## the aqueous conversion of [Zr(C2H4NO2)2(OH)2(H2O)] (capped octahedral, singlet, ligand bound by 2 amine N and 2 carboxyl O) to [Zr(C2H4NO2)(C2H5NO2)(OH)3(H2O)] (octahedral, singlet, ligand bound by 2 carboxyl O, protonated at amine N), balanced by liquid water; ligand, in any protonation state: glycinate
r²SCAN-D4/SMD//B3LYP-D4 with no outer waters results
remark: not checked against measurements
standard-state Gibbs free energy change (25 °C): -1.7 kJ/mol

## aqueous conversion of [In(C4H4O6)(OH)(H2O)2] (distorted octahedral, singlet, ligand bound by 1 alcohol OH and 2 carboxyl O, protonated at alcohol O and coordinated alcohol O) to [In(C4H4O6)(OH)(H2O)3] (octahedral, singlet, ligand bound by 1 alcohol OH and 1 carboxyl O, protonated at alcohol O and coordinated alcohol O), balanced by liquid water; ligand, in any protonation state: L-tartrate
PBE0-D3(BJ)/SMD//B3LYP-D4 with no outer waters results
remark: not checked against measurements
standard-state Gibbs free energy change (25 °C): 7.7 kJ/mol

## aqueous conversion of [Ti(NH3)(OH)4] (trigonal bipyramidal, singlet) to [Ti(NH3)(OH)4(H2O)] (octahedral, singlet), balanced with H2O(l)
r²SCAN-D4/SMD//B3LYP-D4 with no outer waters results
remark: not checked against measurements
standard-state Gibbs free energy change (25 °C): 8.1 kJ/mol

## the aqueous conversion of [Cu(C3H2O4)2(H2O)]²⁻ (square pyramidal, doublet, ligand bound by 4 carboxyl O) to [Cu(C3H2O4)2(H2O)2]²⁻ (square pyramidal, doublet, ligand bound by 3 carboxyl O), balanced by liquid water; ligand, in any protonation state: malonate
PBE0-D3(BJ)/SMD//B3LYP-D4 with no outer waters results
remark: not checked against measurements
standard-state Gibbs free energy change (25 °C): 21.3 kJ/mol

## aqueous conversion of [VO2(C4H6O6)(H2O)3]⁺ (distorted octahedral, singlet, ligand bound by 1 carboxyl O, protonated at alcohol O ×2 and carboxyl O ×2) to [VO(C4H5O6)(OH)(H2O)2]⁺ (octahedral, singlet, ligand bound by 1 alcohol O and 1 carboxyl O, protonated at alcohol O and carboxyl O ×2), balanced by liquid water; ligand, in any protonation state: L-tartrate
LC-ωPBE-D3(BJ)/SMD//B3LYP-D4 with no outer waters results
remark: not checked against measurements
standard-state Gibbs free energy change (25 °C): -18.6 kJ/mol

## reaction [TaO(NH₃)(OH)₃(H₂O)] (distorted octahedral, S = 0) → [TaO(NH₃)(OH)₃] (trigonal bipyramidal, S = 0) in water, balanced with H2O(l)
PBE0-D3(BJ)/SMD//B3LYP-D4 with no outer waters results
remark: not checked against measurements
standard-state Gibbs free energy change (25 °C): 0.2 kJ/mol

## the aqueous conversion of [SnF(H2O)5]³⁺ (octahedral, singlet) to [SnF(H2O)6]³⁺ (capped trigonal prismatic, singlet), balanced by liquid water
PBE0-D3(BJ)/SMD//B3LYP-D4 with no outer waters results
remark: not checked against measurements
standard-state Gibbs free energy change (25 °C): 13.1 kJ/mol

## aqueous conversion of [Hf(C3H2O4)(H2O)6]²⁺ (square antiprismatic, singlet, ligand bound by 2 carboxyl O) to [Hf(C3H3O4)(OH)(H2O)5]²⁺ (dodecahedral, singlet, ligand bound by 2 carboxyl O, protonated at carboxyl O), balanced by liquid water; ligand, in any protonation state: malonate
LC-ωPBE-D3(BJ)/SMD//B3LYP-D4 with no outer waters results
remark: not checked against measurements
standard-state Gibbs free energy change (25 °C): 11.8 kJ/mol

## the aqueous conversion of [Ru(C2H3O3)(H2O)4]²⁺ (octahedral, doublet, ligand bound by 1 alcohol OH and 1 carboxyl O, protonated at coordinated alcohol O) to [Ru(C2H4O3)(OH)(H2O)4]²⁺ (octahedral, doublet, ligand bound by 1 carboxyl O, protonated at alcohol O and carboxyl O), balanced by liquid water; ligand, in any protonation state: glycolate
r²SCAN-D4/SMD//B3LYP-D4 with no outer waters results
remark: not checked against measurements
standard-state Gibbs free energy change (25 °C): 18.6 kJ/mol

## the aqueous conversion of [Ni(HPO4)(H2O)5] (octahedral, triplet, ligand bound by 1 phosphoryl O, protonated at phosphoryl O) to [Ni(HPO4)(H2O)4] (octahedral, triplet, ligand bound by 2 phosphoryl O, protonated at phosphoryl O), balanced by liquid water; ligand, in any protonation state: phosphate
ωB97M-V/SMD//B3LYP-D4 with no outer waters results
remark: not checked against measurements
standard-state Gibbs free energy change (25 °C): 12.8 kJ/mol

## aqueous conversion of [VO2(C3H4O4)(H2O)3]⁺ (distorted octahedral, singlet, ligand bound by 1 carboxyl O, protonated at carboxyl O ×2) to [VO(C3H4O4)(OH)2(H2O)]⁺ (octahedral, singlet, ligand bound by 2 carboxyl O, protonated at carboxyl O ×2), balanced by liquid water; ligand, in any protonation state: malonate
LC-ωPBE-D3(BJ)/SMD//B3LYP-D4 with no outer waters results
remark: not checked against measurements
standard-state Gibbs free energy change (25 °C): 0.3 kJ/mol

## aqueous conversion of [SnCl(H2O)5]³⁺ (octahedral, singlet) to [SnCl(H2O)6]³⁺ (pentagonal bipyramidal, singlet), balanced with H2O(l)
ωB97M-V/SMD//B3LYP-D4 with 12 explicit outer waters and a learned potential's vibrations results
remark: not checked against measurements; unsure by about 10 kJ/mol
standard-state Gibbs free energy change (25 °C): 12.0 kJ/mol